* PtNi2 in No. 71, ε = -3% along [100], all other strain components zero: GGA-PBEsol mean distance to the nearest neighbour 2.520 Å, shortest distance from Pt to its first shell of neighbours 2.545 Å, longest distance from Pt to its first shell of neighbours 2.560 Å
* InGaAsSb in No. 25, (001) in-plane biaxial strain of +3%, no out-of-plane cell relaxation: GGA-PBEsol mean distance to the nearest neighbour 2.638 Å, shortest distance from As to its first shell of neighbours 2.582 Å, longest distance from As to its first shell of neighbours 2.698 Å
* W2MoO9 in No. 65, (001) in-plane biaxial strain of +2.25%, no out-of-plane cell relaxation: GGA-PBE mean distance to the nearest neighbour 1.933 Å, shortest distance from Mo to its first shell of neighbours 1.915 Å, longest distance from Mo to its first shell of neighbours 1.949 Å
* Mn3Co6Ga2Sn in No. 164, ε = -3.6% along [0001], all other strain components zero: GGA-PBEsol mean distance to the nearest neighbour 2.353 Å, shortest distance from Mn to its first shell of neighbours 2.320 Å, longest distance from Mn to its first shell of neighbours 2.864 Å
* Ga8P3As2Sb3 in Pm, +2.4% biaxial strain in the (100) plane, other dimensions held: GGA-PBE mean distance to the nearest neighbour 2.508 Å, shortest distance from Sb to its first shell of neighbours 2.625 Å, longest distance from Sb to its first shell of neighbours 2.727 Å
* Hg3SiO5 in No. 129, in the unit cell of Cd3SiO5: GGA-PBE mean distance to the nearest neighbour 1.914 Å, mean distance from the Hg site to its first shell of neighbours 2.378 Å
* NbW in Cmmm, +1.5% uniaxial strain along [010], other dimensions held: GGA-PBEsol mean distance to the nearest neighbour 2.779 Å, shortest distance from W to its first shell of neighbours 2.779 Å, longest distance from W to its first shell of neighbours 2.796 Å
* ScVTe10, two-dimensional crystal, under an in-plane biaxial strain of +1.6%: GGA-PBE mean distance to the nearest neighbour 2.860 Å, height between the outermost atoms 5.394 Å, shortest distance from V to its first shell of neighbours 2.849 Å, longest distance from V to its first shell of neighbours 2.866 Å